Simulation summary

[r2SCAN] Ag2MgSnS4 (No. 111): lattice thermal conductivity along the a axis at 300 K from the Boltzmann transport equation with r2SCAN = 1.27 W/mK, lattice thermal conductivity along the b axis at 300 K (BTE, r2SCAN) = 1.27 W/mK, c-axis lattice thermal conductivity at 300 K from the Boltzmann transport equation with r2SCAN = 0.80 W/mK, Λ at κ_cum/κL = 0.5 (r2SCAN phonon BTE, 300 K) = 7.0 nm, isotope-pure κph at T = 300 K, averaged over directions (BTE, r2SCAN) = 1.12 W/mK, proportion of heat-carrying phonon scattering due to four-phonon interactions in an r2SCAN BTE calculation at 300 K = 32.2 %
[r2SCAN+DMFT at 600 K with no U on the anions] ScCrO3 (Pnma): DMFT-calculated linear absorption coefficient for 633 nm light = 0.0 per μm
[r2SCAN] Mn2Co(100) slab (No. 63): surface energy per unit area = 2.22 J/m2
[r2SCAN] Sc4Ni3Ga (R-3m), (01-18) surface, no spin: workfunction = 3.65 eV
[PBEsol] Sc3GeN (No. 127): volume per atom = 16.1 Å3/atom
[r2SCAN] HfTiAl(10-13) slab (No. 194): surface energy per unit area = 2.15 J/m2
[r2SCAN] TaNbReB4 (No. 44): calculated energy gap = 0.00 eV
[r2SCAN+rVV10] Hg3SbBr2Cl (No. 6): formation energy = -0.42 eV atom⁻¹
[r2SCAN+rVV10] Zr10In3Bi3 (No. 189): magnetic moment per atom = 0.00 μB/atom
[r2SCAN+rVV10] Ba3AlP3(001) slab (No. 64): surface energy per unit area = 0.48 J/m2
[r2SCAN, for the best-conducting or the mean polarisation] Hf3ZrBN3 (No. 221) (remark: above a zero of ε1 at 2.66 eV that is too damped to count): first plasmon energy Ep (best-conducting or mean polarisation) = 14.86 eV
[r2SCAN] Hf2Zr3N4(10-12) slab (No. 164): surface energy per unit area = 1.92 J/m2
[r2SCAN+rVV10] ordered MgTe0.75S0.25 (No. 115): formation energy = -1.15 eV atom⁻¹
[r2SCAN] SrPd2Zn2 (I4/mmm), (103) surface: workfunction = 3.63 eV
[PBEsol] Hf2Ti2C3 (No. 166): logarithmic average phonon frequency ω_log = 29.2 meV, λep⟨(ħω)²⟩ = 462 meV²
[r2SCAN] VMo2C2 (No. 166): modulus of elasticity in shear = 127 GPa, Young's modulus = 332 GPa
[HSEsol] MgS (No. 216): electronic dielectric constant = 3.80, frequency of the lowest-lying optic mode at the zone centre = 339 cm⁻¹, highest zone-centre vibrational frequency including the LO shift = 436 cm⁻¹; vs experiment: MgS (rock-salt, Fm-3m): electronic permittivity = 5.11
[r2SCAN] Ti3Ta2C4(01-12) slab (No. 164): surface energy per unit area = 2.58 J/m2
[r2SCAN+rVV10] stannite Cu2HgSiTe4 (No. 121): formation energy = -0.13 eV atom⁻¹
[r2SCAN] MgGa2SiN4(010) slab (No. 31): surface energy per unit area = 1.88 J/m2
[Boltzmann equation in r2SCAN] CaMg3O4 (No. 221): relative coherence contribution to the lattice thermal conductivity at 300 K (r2SCAN) = 5.32 %, lattice thermal conductivity anisotropy ratio κ_max/κ_min at 300 K (BTE, r2SCAN) = 1.00, smallest eigenvalue of the κL tensor at 300 K (r2SCAN-BTE) = 13.44 W/mK, r2SCAN average phonon linewidth-to-frequency ratio at 300 K = 3.8 %, average κL at 300 K (BTE, r2SCAN) = 13.44 W/mK
[phonons at Γ and the response to a field (r2SCAN+rVV10)] HfGeO3 (R-3): static dielectric constant εs (AMSET input) = 17.5, effective polar phonon frequency in energy units = 74 meV
[r2SCAN] Ca4HfN4 (No. 2): formation energy = -1.36 eV atom⁻¹
[HSE06] Mg2InAsN4 (No. 31): HSE06 BTE lattice thermal conductivity κL in the best-conducting direction at 300 K = 43.44 W/mK